Simulation summary

AlScN2 in P4/nmm, (101) surface, film 11.5 angstroms in thickness / optB88-vdW / E_vac − E_VBM 3.37 eV
Pt5Se7Te3 in Cm / N12 / DOS within ~0.4 eV of E_F 0.332 states/eV per atom